hydroxyl-terminated monoclinic HfO<sub>2</sub>(-111) with 2.3 terminal and 2.3 bridged OH per nm², band of the symmetric C-H stretch of CH2 bonded to C and Zn (one mode per cell) at the reacting site after the step O-H* + ZnEt2 → O-ZnEt* + C2H6, 1.3 nm² cell
functional: r2SCAN+rVV10
remark: the product may have lower forms
average length of the bonds undergoing the stretching vibration: 1.096 Å
Cartesian force constant of the bonded pair projected onto the bond axis: 29.3 eV/Å²

w-Al<sub>0.67</sub>Sc<sub>0.33</sub>N:Gd with Gd at 4.17% of cation sites, stress-free, one quasi-random Al30Sc16Gd2N48 cell, single domain
functional: HSE06 hybrid DFT
remark: not checked against measurements
elastic stiffness constant C<sub>11</sub>: 298 GPa
elastic stiffness constant C<sub>12</sub>: 148 GPa
elastic stiffness constant C<sub>13</sub>: 132 GPa
elastic stiffness constant C<sub>33</sub>: 197 GPa
elastic stiffness constant C<sub>44</sub>: 101 GPa

Ta<sub>2</sub>N (ditantalum nitride) [P-31m], Au diffusing by the vacancy mechanism, on Ta's site, paired with a vacancy of Ta
functional: optB86b-vdW on r2SCAN geometries
remark: not checked against measurements; activation energies built on it missed their lab check
E<sub>m</sub> in the (001) plane: 4.07 eV
E<sub>m</sub> (3D), upper bound: 4.08 eV
energy of the highest solute–vacancy exchange transition state above the lowest-energy solute–vacancy pair: 1.99 eV

In-doped SiGe (F-43m, 3.7×10²⁰ cm⁻³, 1.56% of Ge sites substituted), ordered alloy, periodic array of neutral dopants, at the undoped r2SCAN lattice, no spin-orbit coupling
functional: LAK on r2SCAN geometries
remark: the same calculation in HSE06 missed its lab check
calculated bandgap shift upon doping, measured between the host-like band edges: -0.088 eV

clean (0001) facet of Ru, reaction HfI4 → HfI3* + I* at a full inhibitor layer of butylphosphonic acid (bound by BuPO3H2 → PC4H10O3* + ½ H2; 5.7 per nm²), 1.57 nm² cell, gas at 10 Pa
functional: transition-state theory on optB88-vdW//r2SCAN+rVV10
remark: not checked against measurements; from a constrained structure, not a true saddle; the final products' energy is unknown; the inhibitors move aside, over an unknown barrier; the reference layer relaxed to a lower form; with estimated vibrations
common logarithm of the net per-site reaction rate in s⁻¹ at 150 °C, competition from other reactions ignored: -75.9
common logarithm of the net per-site reaction rate in s⁻¹ at 250 °C, competition from other reactions ignored: -61.7
common logarithm of the net per-site reaction rate in s⁻¹ at 350 °C, competition from other reactions ignored: -52.1

Tb-doped monoclinic Hf<sub>0.5</sub>Zr<sub>0.5</sub>O<sub>2</sub> (P21/c) with Tb on 12.5% of cation sites and charge-compensating vacancies on 3.12% of O sites, stress-free, one quasi-random Hf14Zr14Tb4O62 cell
functional: r2SCAN+rVV10
average Bader charge of Tb: 2.20 e
average Bader charge of Hf: 2.71 e
average Bader charge of Zr: 2.68 e
average Bader charge of O: -1.36 e

diamond cubic Si [Fd-3m], interstitial Tc, charge -1, spin 1, about Td symmetry
functional: PBEsol on HSE06 geometries
remark: sensitive to the k-mesh
spin population summed over all Si atoms: 1.53 electrons
spin population summed over all Tc atoms: 0.47 electrons

amorphous InGaZnO_x (In/Ga/Zn molar ratio 2/3/1), In atom (neighbours O at 2.08, 2.11, 2.12, 2.13 and 2.20 Å; nearest metal Zn at 3.06 Å; 3.22 Å from the defect) at an O vacancy (charge +1; the missing O was bonded to 1 In and 2 Ga; nearest metals Ga at 1.9 Å, In at 2.6 Å, Ga at 2.8 Å, In at 3.2 Å and Ga at 3.5 Å)
functional: LAK on r2SCAN geometries
remark: not checked against measurements; a learned potential made the glass; it may ionize in a larger cell; the isotropic part lacks core polarization; this form is never the stable one in HSE06
¹¹⁵In hyperfine tensor average (A<sub>xx</sub> + A<sub>yy</sub> + A<sub>zz</sub>)/3: 111 MHz
weakest principal hyperfine coupling to the indium-115 nucleus: 111 MHz
principal value of A(¹¹⁵In) with the second-largest magnitude: 111 MHz
A<sub>max</sub>(¹¹⁵In) (hyperfine principal value of largest magnitude): 112 MHz